planar-constrained hexagonal h-ZnO with 8.33% of the cations replaced by Ca, fully relaxed Zn$_{44}$Ca$_{4}$O$_{48}$ supercell, one special quasi-random structure | DFT-PBEsol (remark: not checked against measurements) | energy relative to the wurtzite phase: 104.4 meV per formula unit
rocksalt-structured GaN with 25% of its cation sites taken by Mg and 25% by Zr, fully relaxed Ga$_{24}$Mg$_{12}$Zr$_{12}$N$_{48}$ supercell, one special quasi-random structure | r2SCAN+rVV10 (remark: this method missed its lab check) | energy relative to the wurtzite phase: 202.7 meV per formula unit
rock salt Al0.75Sc0.25N with Y on 2.08% of the cation sites, stress-free, one quasi-random Al35Sc12YN48 cell | DFT-r2SCAN (remark: the same calculation in r2SCAN+rVV10 missed its lab check) | energy relative to the wurtzite phase: 214.7 meV per formula unit
GaN with dual cation substitution by Zn (25%) and Nb (12.5%) in the layered-hexagonal (h-BN-type) phase, layers held planar, fully relaxed Ga$_{30}$Zn$_{12}$Nb$_{6}$N$_{48}$ supercell, one special quasi-random structure | r2SCAN+rVV10 (remark: not checked against measurements) | energy relative to the wurtzite phase: 276.7 meV per formula unit
AlN with dual cation substitution by Li (16.7%) and V (16.7%) in the layered-hexagonal (h-BN-type) phase, layers held planar, fully relaxed Al$_{32}$Li$_{8}$V$_{8}$N$_{48}$ supercell, one special quasi-random structure | r2SCAN+rVV10 (remark: not checked against measurements; a structure wasn't relaxed in its final electronic state; a structure has almost no gap, so the k-mesh may be too coarse; an electronic state is unsure; sensitive to the k-mesh or electronic state) | energy relative to the wurtzite phase: 26.3 meV per formula unit
cation-deficient rocksalt ZnO with 2.08% Ti and 2.08% compensating vacancies on the cation sublattice, fully relaxed Zn$_{46}$TiO$_{48}$ supercell, one special quasi-random structure | DFT-r2SCAN (remark: the same calculation in r2SCAN+rVV10 missed its lab check) | energy relative to the wurtzite phase: 167.5 meV per formula unit
sphalerite-structure GaN:(Mg,Nb) with 4.17 at.% Mg and 2.08 at.% Nb relative to all cations, fully relaxed Ga$_{45}$Mg$_{2}$NbN$_{48}$ supercell, one special quasi-random structure | DFT-r2SCAN (remark: not checked against measurements) | energy relative to the wurtzite phase: 25.9 meV per formula unit
O-doped rock-salt (Fm3̄m) Al$_{0.75}$Sc$_{0.25}$N with 6.25% O on the anion sublattice and 2.08% charge-compensating vacancies on the cation sublattice, fully relaxed Al$_{35}$Sc$_{12}$N$_{45}$O$_{3}$ supercell, one special quasi-random structure | DFT-r2SCAN (remark: the same calculation in r2SCAN+rVV10 missed its lab check) | energy relative to the wurtzite phase: 198.8 meV per formula unit
planar-constrained hexagonal h-GaN with 8.33% of the cations replaced by Dy, fully relaxed Ga$_{44}$Dy$_{4}$N$_{48}$ supercell, one special quasi-random structure | r2SCAN+rVV10 (remark: not checked against measurements) | energy relative to the wurtzite phase: 419.5 meV per formula unit
sphalerite-structure ZnO:(Na,Al) with 16.7 at.% Na and 16.7 at.% Al relative to all cations, fully relaxed Zn$_{32}$Na$_{8}$Al$_{8}$O$_{48}$ supercell, one special quasi-random structure | DFT-PBEsol (remark: not checked against measurements) | energy relative to the wurtzite phase: 0.3 meV per formula unit
rocksalt-structured GaN with 8.33% of its cation sites taken by Ca and 8.33% by Zr, fully relaxed Ga$_{40}$Ca$_{4}$Zr$_{4}$N$_{48}$ supercell, one special quasi-random structure | r2SCAN+rVV10 (remark: this method missed its lab check) | energy relative to the wurtzite phase: 599.1 meV per formula unit
rocksalt-structured GaN with 8.33% of its cation sites taken by Ca and 8.33% by Ti, fully relaxed Ga$_{40}$Ca$_{4}$Ti$_{4}$N$_{48}$ supercell, one special quasi-random structure | r2SCAN+rVV10 (remark: this method missed its lab check) | energy relative to the wurtzite phase: 613.2 meV per formula unit
planar-constrained hexagonal h-AlN with 25% of the cations replaced by La, fully relaxed Al$_{36}$La$_{12}$N$_{48}$ supercell, one special quasi-random structure | DFT-PBEsol (remark: not checked against measurements) | energy relative to the wurtzite phase: 266.2 meV per formula unit
sphalerite-structure AlN:(Zn,Ti) with 8.33 at.% Zn and 8.33 at.% Ti relative to all cations, fully relaxed Al$_{40}$Zn$_{4}$Ti$_{4}$N$_{48}$ supercell, one special quasi-random structure | DFT (LDA) (remark: not checked against measurements) | energy relative to the wurtzite phase: 24.8 meV per formula unit
GaN with dual cation substitution by Zn (12.5%) and Mo (4.17%) in the layered-hexagonal (h-BN-type) phase, layers held planar, fully relaxed Ga$_{40}$Zn$_{6}$Mo$_{2}$N$_{48}$ supercell, one special quasi-random structure | HSE06 on r2SCAN+rVV10 geometries (remark: not checked against measurements) | energy relative to the wurtzite phase: 367.0 meV per formula unit
rock salt AlN with Mg on 16.7% of the cation sites and Ti on 16.7% of the cation sites, stress-free, one quasi-random Al32Mg8Ti8N48 cell | DFT-r2SCAN (remark: the same calculation in r2SCAN+rVV10 missed its lab check) | energy relative to the wurtzite phase: 139.1 meV per formula unit
GaN with dual cation substitution by Zn (33.3%) and Ta (16.7%) in the layered-hexagonal (h-BN-type) phase, layers held planar, fully relaxed Ga$_{24}$Zn$_{16}$Ta$_{8}$N$_{48}$ supercell, one special quasi-random structure | HSE06 on r2SCAN+rVV10 geometries (remark: not checked against measurements) | energy relative to the wurtzite phase: 212.1 meV per formula unit
sphalerite-structure GaN:(Mg,Zr) with 4.17 at.% Mg and 4.17 at.% Zr relative to all cations, fully relaxed Ga$_{44}$Mg$_{2}$Zr$_{2}$N$_{48}$ supercell, one special quasi-random structure | DFT (LDA) (remark: not checked against measurements) | energy relative to the wurtzite phase: 25.2 meV per formula unit
zincblende AlN with 25% In cation substitution, fully relaxed Al$_{36}$In$_{12}$N$_{48}$ supercell, one special quasi-random structure | r2SCAN+rVV10 (remark: not checked against measurements) | energy relative to the wurtzite phase: -63.7 meV per formula unit
planar-constrained hexagonal h-Al$_{0.67}$Sc$_{0.33}$N with 16.7% of the cations replaced by Lu, fully relaxed Al$_{24}$Sc$_{16}$Lu$_{8}$N$_{48}$ supercell, one special quasi-random structure | r2SCAN+rVV10 (remark: not checked against measurements) | energy relative to the wurtzite phase: 65.0 meV per formula unit
O-substituted zinc blende Ga$_{0.75}$Sc$_{0.25}$N, 6.25% on anion sites, with 2.08% of cation sites vacant to compensate, fully relaxed Ga$_{35}$Sc$_{12}$N$_{45}$O$_{3}$ supercell, one special quasi-random structure | HSE06 on r2SCAN+rVV10 geometries (remark: not checked against measurements) | energy relative to the wurtzite phase: 55.3 meV per formula unit
layered hexagonal (held flat) AlN with Zr on 12.5% of the cation sites and compensating vacancies on 4.17% of the cation sites, stress-free, one quasi-random Al40Zr6N48 cell | DFT-PBEsol (remark: not checked against measurements) | energy relative to the wurtzite phase: 111.6 meV per formula unit
layered hexagonal (held flat) AlN with Nd on 16.7% of the cation sites, stress-free, one quasi-random Al40Nd8N48 cell | DFT-r2SCAN (remark: not checked against measurements) | energy relative to the wurtzite phase: 308.2 meV per formula unit
AlN in the zinc blende structure with compensating vacancy concentrations of 4.17% on the cation sublattice and 4.17% on the nitrogen sublattice, Al$_{46}$N$_{46}$ cell at its equilibrium lattice parameters | DFT-r2SCAN (remark: not checked against measurements) | energy relative to the wurtzite phase: 84.7 meV per formula unit
layered hexagonal (held flat) AlN with Y on 33.3% of the cation sites, stress-free, one quasi-random Al32Y16N48 cell | DFT-r2SCAN (remark: not checked against measurements) | energy relative to the wurtzite phase: 214.2 meV per formula unit
Al$_{0.83}$Sc$_{0.17}$N in the NaCl (B1) structure containing 8.33% lutetium on the metal sites, fully relaxed Al$_{36}$Sc$_{8}$Lu$_{4}$N$_{48}$ supercell, one special quasi-random structure | DFT (LDA) (remark: the same calculation in r2SCAN+rVV10 missed its lab check) | energy relative to the wurtzite phase: 103.5 meV per formula unit
layered hexagonal (held flat) GaN with Ge on 6.25% of the cation sites and compensating vacancies on 2.08% of the cation sites, stress-free, one quasi-random Ga44Ge3N48 cell | HSE06 on r2SCAN+rVV10 geometries (remark: not checked against measurements) | energy relative to the wurtzite phase: 452.3 meV per formula unit
AlN with dual cation substitution by Mg (12.5%) and Si (12.5%) in the layered-hexagonal (h-BN-type) phase, layers held planar, fully relaxed Al$_{36}$Mg$_{6}$Si$_{6}$N$_{48}$ supercell, one special quasi-random structure | r2SCAN+rVV10 (remark: not checked against measurements) | energy relative to the wurtzite phase: 221.0 meV per formula unit
planar-constrained hexagonal h-Al$_{0.83}$Sc$_{0.17}$N with 12.5% of the cations replaced by La, fully relaxed Al$_{34}$Sc$_{8}$La$_{6}$N$_{48}$ supercell, one special quasi-random structure | DFT (LDA) (remark: not checked against measurements) | energy relative to the wurtzite phase: 147.5 meV per formula unit
zincblende AlN with 41.7% Cr cation substitution, fully relaxed Al$_{28}$Cr$_{20}$N$_{48}$ supercell, one special quasi-random structure | HSE06 on r2SCAN+rVV10 geometries (remark: not checked against measurements; a structure wasn't relaxed in its final electronic state; an electronic state is unsure; a structure has almost no gap, so the k-mesh may be too coarse) | energy relative to the wurtzite phase: 33.5 meV per formula unit
layered hexagonal (held flat) Al0.75Sc0.25N with Zn on 8.33% of the cation sites and O on 8.33% of the anion sites, stress-free, one quasi-random Al32Sc12Zn4N44O4 cell | r2SCAN+rVV10 (remark: not checked against measurements) | energy relative to the wurtzite phase: 131.8 meV per formula unit
zinc-blende Al$_{0.67}$Sc$_{0.33}$N co-doped with 2.08% Ti on the cation sublattice and 2.08% C on the anion sublattice, fully relaxed Al$_{31}$Sc$_{16}$TiCN$_{47}$ supercell, one special quasi-random structure | HSE06 on r2SCAN+rVV10 geometries (remark: not checked against measurements) | energy relative to the wurtzite phase: 110.6 meV per formula unit